Computed values

r2SCAN+rVV10 predicts that orthorhombic Cu1 K1 S1 in Cmcm, no. 63 has a theoretical band gap of 1.69 eV.

HSE06+D3 predicts that BaZr2SnSe6 in P21/m has a theoretical band gap of 0.75 eV.